DFT (PBE) gives the (110) surface of rock-salt SnTe (Fm-3m) (9.0 Å film) a surface energy per unit area of 0.2 J m-2.